1. O vacancy in a-InGaZnO4 (quench rate 3 K/ps), 168-atom supercell, sample 1: HSE06 (relaxed in HSE06) + transition-state theory with r2SCAN prefactors (remark: a learned potential made the glass; not checked against measurements; the highest saddle's energy is only estimated) log₁₀(D / cm² s⁻¹) at 100 °C for E_F = E_CBM, including trapping at q = 0 -21.3, log₁₀(D / cm² s⁻¹) at 200 °C for E_F = E_CBM, including trapping at q = 0 -16.8, log₁₀(D / cm² s⁻¹) at 300 °C for E_F = E_CBM, including trapping at q = 0 -13.9, log₁₀(D / cm² s⁻¹) at 400 °C for E_F = E_CBM, including trapping at q = 0 -12.0
2. α-cristobalite SiO2(101) with 4.9 single silanols per nm², band of the Mo-O stretch of O bonded to Mo (one mode per cell) at the reacting site after the step O-H* + MoOCl4 → O-MoOCl3* + HCl, 1.6 nm² cell: GGA-PBEsol (remark: such values missed their lab check in r2SCAN+rVV10; the product may have lower forms) harmonic wavenumber 1038 1/cm
3. hydroxylated m-HfO2(-111) slab with 2.3 singly coordinated and 2.3 bridge-bonded OH groups per nm² of surface, surface Hf atom (bonded to 6 O, and to N of the adsorbate; 1.9 Å below the adsorbate-free surface's top heavy atom) beside intact adsorbed NF3, 0.76 nm⁻² coverage: HSE06 ΔSCF on r2SCAN+rVV10 geometries (remark: its lab check passed, but had no case like this; its calibration, in a metal, may not carry over; at best metastable, as a reacted form is lower; less sure for a transition metal in a compound) Hf 4f7/2 binding energy (referenced to the vacuum level of the adsorbate-free surface, calibrated to one measured line) 21.52 eV
4. reaction (MeCp)* + O* → cyclo[C(CH2)CHCHCHCH]* + OH* on Ru(0001): optB88-vdW//rev-vdW-DF2 (remark: not checked against measurements) ΔE_rxn (species adsorbed separately) 0.17 eV